Computed values

With r²SCAN+D4, we obtain for AsTeS2 [P1] a bulk modulus B_0 of 9 GPa.
With r²SCAN+rVV10, we obtain for yttrium oxyselenide [I4/mmm, tetragonal] a bulk modulus B_0 of 93 GPa.
With r²SCAN+U, we obtain for Na3V3O8 [C2/c, monoclinic] a bulk modulus B_0 of 69 GPa.
Calculations on ScMg2Zn [I4/mmm, tetragonal] with r2SCAN yield a bulk modulus B_0 of 55 GPa.
With r²SCAN+rVV10, we obtain for BaZn2O3 [Immm, orthorhombic] a bulk modulus B_0 of 133 GPa.
Calculations on AuScS2 [R-3m, rhombohedral] with r²SCAN+rVV10 yield a bulk modulus B_0 of 74 GPa.
With r²SCAN+U, we obtain for BaDy2CoO5 [Immm, orthorhombic] a bulk modulus B_0 of 145 GPa.
With r2SCAN, we obtain for Ba2Cu3Ge5 [Ibam, orthorhombic] a bulk modulus B_0 of 68 GPa.
With r²SCAN+rVV10, we obtain for Ti8Al4CN3 [P-3m1, trigonal] a bulk modulus B_0 of 165 GPa.
With r2SCAN, we obtain for AgAlSiTe4 [I-4, tetragonal] a bulk modulus B_0 of 32 GPa.
Calculations on MgBe2Te3 [Imm2] with PBEsol yield a bulk modulus B_0 of 51 GPa.
Calculations on Zr3In [P63/mmc] with r2SCAN yield a bulk modulus B_0 of 101 GPa.